Calculated properties

Task: estimate the DFT (LDA) result for the (110) surface of Li2VO2F in C2/m (7.9 Å film).
Answer: VBM depth below vacuum 3.5 eV

Q: What does PET-MAD-S 1.6 (machine-learned potential) give for an Al-for-Hg substitution (Al_Hg) in ordered Cd₀.₅Hg₀.₅Te in P3m1 (site fraction 1/9)?
A: The energy of substitution is -0.9 eV.

Q: What does DFT-PBEsol give for the (010) surface of InAl2P2As in Imm2 (12.0 Å film)?
A: The specific surface energy is 1.0 J/m².

Q: What does DFT-PBE give for a Hf-for-Ti substitution (Hf_Ti) (next to 4 Li and 8 Ti) in Ti₂AgLi in P4mm (doped with 6.25% hafnium)?
A: The average DOS within approximately ±0.4 eV of the Fermi level is 0.609 states/eV per atom.

Q: What does PBE+D3(BJ) give for MgCd2Cl6 in P-31m?
A: The arithmetic mean of the Voigt and Reuss shear moduli is 10.38 GPa, the E_VRH is 26.71 GPa, the highest Gamma-point phonon wavenumber of the calculated cell is 275.0 cm-1, the energy of mixing ΔE_mix (reference states: MgCl₂ and CdCl₂, both in space group P3̄m1) is 6.780 meV per atom and the Poisson's ratio (Voigt–Reuss–Hill average) is 0.287.

Q: What does DFT-PBE give for the (100) surface of Al5P3Sb2 in I-4m2 (8.1 Å film)?
A: The electron affinity is 4.4 eV.

Task: estimate the WC result for the neutral Zn vacancy (V_Zn) in LaZnPO in P4/nmm (biaxially strained by -2.4% in the (001) plane (ordered-cell indices), supercell of 32 atoms).
Answer: net spin magnetisation per cell 0.000 μB and largest single-site spin moment (m_max) 0.000 μB

Q: What does DFT-r2SCAN give for MgZnCdO3 in Cm?
A: The volume is 13 A^3/atom.

Task: estimate the DFT-PBEsol result for LiScTeSe in R3m (remark: doubtful: the cell and its end members may not have kept one structure).
Answer: energy of mixing ΔE_mix (reference states: LiScTe₂ and LiScSe₂, both in space group R3m) 10.99 meV per atom

Task: estimate the DFT-PBE result for a TaW(010) slab in Imma (t_film = 4.6 Å).
Answer: average DOS within approximately ±0.2 eV of the Fermi level 1.220 states/eV per atom

Q: What does DFT-HSE06 give for a GaAl₂Sb₃(112̄0) slab in P3m1 (t_film = 10.9 Å)?
A: The VBM depth below vacuum is 5.1 eV.

Task: estimate the DFT (LDA) result for LiTaO₃ in Cmcm.
Answer: computed minimum direct energy gap 3.596 eV
When LiTaO3 (R3c) is measured, the smallest direct gap is 4.9 eV (298 K).

Q: What does HSE06@PBE give for a NaBiTe₂(112̄0) slab in R3̄m (t_film = 9.0 Å)?
A: The electron affinity is 3.5 eV.

Task: estimate the rev-vdW-DF2 result for the (11-20) surface of PtCoSi4 in R-3m (7.7 Å film) (remark: doubtful: it includes the strain energy of another functional's geometry).
Answer: specific surface energy 1.5 J/m²

Q: What does DFT-PBE give for a tetragonal MoO₂(001) slab (t_film = 4.8 Å) (remark: doubtful: a missing or small moment may come from starting with too little spin, or none)?
A: The average DOS within approximately ±0.2 eV of the Fermi level is 0.347 states/eV per atom.

Q: What does DFT-PBEsol give for Ru2RhNiAl4 in Pmm2?
A: The average DOS within approximately ±0.4 eV of the Fermi level is 0.325 states/eV per atom.

Task: estimate the DFT-r2SCAN result for a RuNiGe₂(001) slab in P2₁ (t_film = 14.2 Å).
Answer: workfunction 4.5 eV

Task: estimate the HSE06@PBE result for Ga2Al2GeO8 in C2/m.
Answer: computed Eg 4.9 eV

Task: estimate the DFT-r2SCAN result for an As-for-Si substitution (As_Si) in Nb₄CoSi in P4/mcc (site fraction 1/4).
Answer: average DOS within approximately ±0.4 eV of the Fermi level 0.807 states/eV per atom

Q: What does DFT-PBE give for an ultrathin sheet of InS?
A: The electron affinity is 4.7 eV.

Task: estimate the DFT (LDA) result for Ga₂Al₂SbAs₃ in R3m (remark: doubtful: it includes the strain energy of another functional's geometry).
Answer: formation energy per atom -0.3 eV/atom

Q: What does DFT-PBEsol give for TiCoSi in P6̄2m?
A: The unit-cell edge length a is 5.956 Å, the c-axis length is 3.681 Å, the mass density is 5.943 g cm⁻³, the mean nearest-neighbour distance is 2.390 Å and the minimum interatomic distance is 2.305 Å.

Task: estimate the optB86b-vdW result for rhombohedral BN (remark: doubtful: it includes the strain energy of another functional's geometry).
Answer: formation energy per atom -1.4 eV/atom
When it is measured, the formation enthalpy is -247.6 kJ/mol (r-BN (rhombohedral), 298 K, derived from measured w-BN to r-BN transformation enthalpy, transformation enthalpy calorimetry).

Task: estimate the DFT-PBE result for a FeBC(101̄0) slab in P6₃mc (t_film = 7.1 Å).
Answer: specific surface energy 2.0 J/m²

Task: estimate the DFT-PBE result for the (11-20) surface of GeSi2C2Sn in P3m1 (7.1 Å film).
Answer: mean nearest-neighbour distance 1.986 Å, height difference between the highest and lowest nuclei in the film 6.952 Å and minimum interatomic distance 1.797 Å

Task: estimate the DFT-PBEsol result for a Bi-for-Sb substitution (Bi_Sb) in α-Cs₃Sb₂Cl₉ in P321 (site fraction 1/4).
Answer: unit-cell edge length a 7.546 Å, c-axis length 9.262 Å, average of the 6 shortest interatomic distances from the doping site 2.695 Å and change in average atomic volume 1.010 %

Task: estimate the vdW-DF-C09 result for a hexagonal close-packed Ag(0001) slab (t_film = 7.1 Å).
Answer: computed Eg 0.0 eV
When bulk Ag (phase not stated) is measured, the band gap is 0 eV (a metal, no gap).

Q: What does DFT-PBE give for Al substituting for Ga in A15 Nb3Ga in Pm-3n (25% Al)?
A: The average DOS within approximately ±0.4 eV of the Fermi level is 1.295 states/eV per atom.

Task: estimate the DFT-r2SCAN result for an OsS₂(100) slab in Pnnm (t_film = 4.5 Å).
Answer: workfunction 5.1 eV

Task: estimate the DFT-r2SCAN result for a L12 CuAu₃(111) slab (t_film = 9.2 Å) (remark: doubtful: it includes the strain energy of another functional's geometry).
Answer: specific surface energy 0.9 J/m²

Q: What does DFT-PBEsol give for Na₁₀In₂Se₃S₅ in P1?
A: The hole effective mass mh* harmonically averaged over directions is 0.583 mₑ and the energy of mixing ΔE_mix (reference states: Na₅InS₄ and Na₅InSe₄, both in space group P21/m) is 0.819 meV per atom.

Q: What does DFT-r2SCAN give for the neutral Ag vacancy (V_Ag) (site 2 of 4) in Ag₉In₂Sn in P2/m (24-atom cell, μi = μi(pure element)) (remark: doubtful: it includes the strain energy of another functional's geometry)?
A: The formation energy is 0.4 eV.